DFT results

With DFT-r2SCAN, we obtain for the Th-Tl compound ThTl3 (space group Pm-3m) a heat of formation of -0.23 eV atom⁻¹.
Calculations on SbBr3 (space group Pnma) with r²SCAN+rVV10 yield a heat of formation of -0.66 eV atom⁻¹. In the lab, SbBr3 (phase not stated) shows a formation enthalpy of -62.1 kcal/mol (298 K).
With r²SCANh, we obtain for Be15MgTe8S8 (space group C2) a heat of formation of -0.82 eV atom⁻¹.
Calculations on the gallium selenide Ga6Se7 (space group P21/m) with r²SCAN+rVV10 yield a heat of formation of -0.51 eV atom⁻¹.
With DFT-r2SCAN, we obtain for the Sm-Co-Ga compound SmCoGa4 (space group Cmcm) a heat of formation of -0.49 eV atom⁻¹.
Calculations on the Ni-In-Al compound Ni5InAl2 (space group Cmmm) with DFT-r2SCAN yield a heat of formation of -0.35 eV atom⁻¹.
Calculations on the lanthanum magnesium zirconium oxide La2MgZrO6 (space group P21/c) with DFT-HSE06 yield a heat of formation of -3.44 eV atom⁻¹.
Calculations on the magnesium titanium nitride MgTi4N5 (space group I4/m) with DFT-r2SCAN yield a heat of formation of -1.81 eV atom⁻¹.
With r²SCAN+rVV10, we obtain for the magnesium indium sulfide Mg2In2S5 (space group P-3m1) a heat of formation of -1.16 eV atom⁻¹.
Calculations on Pb6BAs5O20 (space group P-4) with DFT-r2SCAN yield a heat of formation of -1.53 eV atom⁻¹.
With r²SCANh, we obtain for the zinc gallium ruthenium oxide Zn8Ga15RuO32 (space group R-3m) a heat of formation of -1.99 eV atom⁻¹.
With r²SCAN+U, we obtain for the vanadium molybdenum oxide V3MoO6 (space group R-3) a heat of formation of -2.29 eV atom⁻¹.
Calculations on ZrAl3-type InPd3 (space group I4/mmm) with DFT-r2SCAN yield a heat of formation of -0.50 eV atom⁻¹.
With r²SCAN+U, we obtain for the bismuth gallium vanadium oxide BiGa8V7O24 (space group P-3m1) a heat of formation of -2.21 eV atom⁻¹.
Calculations on the mercury zinc telluride HgZn2Te3 (space group Cc) with HSE06+D3 yield a heat of formation of -0.42 eV atom⁻¹.
Calculations on TlBa16Cu31O32 (space group C2/m) with DFT-HSE06 yield a heat of formation of -1.41 eV atom⁻¹.
Calculations on the strontium tungsten oxide Sr3WO6 (space group P21/c) with DFT-r2SCAN yield a heat of formation of -3.00 eV atom⁻¹.
Calculations on the lutetium titanium oxide LuTi15O32 (space group P-4m2) with r²SCANh yield a heat of formation of -3.31 eV atom⁻¹.
Calculations on MgMoN2 (space group P63/mmc) with r²SCANh yield a heat of formation of -1.06 eV atom⁻¹.
With HSE06+D3, we obtain for BiInS3 (space group Pnma) a heat of formation of -0.59 eV atom⁻¹.
With DFT-r2SCAN, we obtain for the Hf-Rh-In compound Hf2RhIn (space group P4/mmm) a heat of formation of -0.53 eV atom⁻¹.
With DFT-r2SCAN, we obtain for Sr3Ag2Ga9 (space group Immm) a heat of formation of -0.41 eV atom⁻¹.
With DFT-r2SCAN, we obtain for the barium zirconium sulfide Ba2Zr3S8 (space group C2/m) a heat of formation of -2.03 eV atom⁻¹.
With r²SCAN+rVV10, we obtain for the holmium tantalum oxide HoTaO4 (space group P2/c) a heat of formation of -3.64 eV atom⁻¹.
With r²SCANh, we obtain for the lead titanium oxide Pb2TiO4 (space group Pmn21) (ISPIN = 1) a heat of formation of -2.07 eV atom⁻¹.
With r²SCANh, we obtain for sinoite (Si2ON2) a heat of formation of -1.86 eV atom⁻¹. Measurements on it find a formation enthalpy of -887.5 kJ/mol (sinoite, 298.15 K).
Calculations on Lu16O16TeSe7 (space group C2/m) with r²SCANh yield a heat of formation of -3.34 eV atom⁻¹.
Calculations on the Ba-Ni-Sn compound BaNiSn3 (space group I4mm) with DFT-r2SCAN yield a heat of formation of -0.49 eV atom⁻¹.
With DFT-r2SCAN, we obtain for the Mn-Fe compound Mn3Fe (space group P1) a heat of formation of 0.10 eV atom⁻¹.
Calculations on the gold indium antimonide AuIn31Sb32 (space group P-43m) with r²SCAN+rVV10 yield a heat of formation of -0.18 eV atom⁻¹.
With r²SCAN+rVV10, we obtain for LiScTe2 (space group P-3m1) a heat of formation of -1.40 eV atom⁻¹.
Calculations on GeMo31S64 (space group P-6m2) with r²SCAN+rVV10 yield a heat of formation of -0.94 eV atom⁻¹.